- La4Ga2P [C2/m, no. 12]: r²SCAN Ga–Ga nearest-neighbor distance 2.65 Å, shortest La–P distance 2.92 Å
- C20H34N2NiO10 [P-1, no. 2]: r²SCAN+rVV10 shortest H–O distance 0.98 Å, shortest H–C distance 1.08 Å, shortest C–O distance 1.26 Å, C–C nearest-neighbor distance 1.39 Å, shortest N–C distance 1.48 Å, shortest Ni–O distance 2.07 Å
- BaSiF [R-3m, no. 166]: r²SCAN Si–Si nearest-neighbor distance 2.54 Å, shortest Ba–F distance 2.62 Å
- Li4ScF7 [F-43m]: r²SCAN shortest Li–F distance 1.81 Å, shortest Sc–F distance 2.03 Å
- CaLaCuSeS2 [Cmcm, no. 63]: r²SCAN shortest Cu–S distance 2.31 Å, shortest Cu–Se distance 2.50 Å, shortest La–S distance 2.87 Å, shortest Ca–S distance 2.93 Å
- LiCdPS4 [I-4]: r²SCAN shortest P–S distance 2.05 Å, shortest Li–S distance 2.43 Å, shortest Cd–S distance 2.55 Å
- Rb2TaSCl5 [I4mm, no. 107]: r²SCAN+rVV10 shortest Ta–S distance 2.20 Å, shortest Ta–Cl distance 2.40 Å, shortest Rb–S distance 3.47 Å
- YMg6Hf [Cmmm]: r²SCAN Mg–Mg nearest-neighbor distance 3.03 Å, shortest Mg–Hf distance 3.08 Å, shortest Y–Mg distance 3.13 Å
- Cu6Au5Zn [Immm, no. 71]: r²SCAN shortest Cu–Au distance 2.62 Å, shortest Cu–Zn distance 2.67 Å
- Ni4Au2Ge7 [C2/m]: r²SCAN shortest Ni–Ge distance 2.37 Å, shortest Au–Ge distance 2.63 Å
- Cu3P11 [Cm, no. 8]: r²SCAN P–P nearest-neighbor distance 2.18 Å, shortest Cu–P distance 2.25 Å
- Hf3Co2 [Immm]: r²SCAN Co–Co nearest-neighbor distance 2.39 Å, shortest Hf–Co distance 2.50 Å
- BaPdAu2In4 [R-3m, no. 166]: r²SCAN shortest Pd–In distance 2.72 Å, shortest Au–In distance 2.74 Å, shortest Ba–Au distance 3.45 Å
- Li3Sc2PaS6 [C2/m, no. 12]: r²SCAN shortest Li–S distance 2.59 Å, shortest Sc–S distance 2.62 Å, shortest Pa–S distance 2.72 Å
- NaSr3Br7 [Cmcm]: r²SCAN+rVV10 shortest Na–Br distance 2.81 Å, shortest Sr–Br distance 3.05 Å
- Sr3LaZn4 [P4/mmm, no. 123]: r²SCAN shortest La–Zn distance 3.23 Å, shortest Sr–Zn distance 3.33 Å